Simulation summary

- L12 GeNi3 (space group Pm-3m, cubic), -4.5% biaxial strain in the (111) plane, other dimensions held: HSE06 (remark: without LO-TO splitting) top optical phonon 377 cm⁻¹
- Lu3TaO7 (lutetium tantalum oxide) (space group C222_1, orthorhombic): r2SCAN (remark: without LO-TO splitting) top optical phonon 912 cm⁻¹
- HfZr3Pd8 (space group Immm): PBEsol (remark: without LO-TO splitting) top optical phonon 197 cm⁻¹
- RbVI3 (rubidium vanadium iodide) (space group P6_3/mmc, hexagonal), on the lattice of CsVI3: PBEsol (remark: without LO-TO splitting) top optical phonon 241 cm⁻¹